Calculated properties

Sn on the Si sublattice at the (113) twin in C54 TiSi$_{2}$, 1.4 at./nm² of solute, a < b < c by LAK + Landauer transport (remark: the same calculation in r2SCAN missed its lab check on pure metals' clean boundaries; may not be converged) => specific resistance added to the clean boundary's 0.080 fΩ m², specific resistance 1.74 fΩ m², mean electron reflection probability 51.3 %, Landauer conductance per area 0.2943 ×10¹⁵ S/m²
Ru at the Σ9 (114)[1-10] symmetric tilt grain boundary in bcc W, substituting for W, 4.69 solute atoms per nm² by LAK + Landauer transport (remark: the same calculation in r2SCAN missed its lab check on pure metals' clean boundaries; the functionals differ widely on the added resistance; may not be converged) => specific resistance added to the clean boundary's -0.070 fΩ m², specific resistance 1.47 fΩ m², mean electron reflection probability 53.0 %, Landauer conductance per area 0.3596 ×10¹⁵ S/m²